Computed values

- 1T-HfS2 (P-3m1, #164): evGW0 from PBE minimum direct band gap (evGW0) 3.04 eV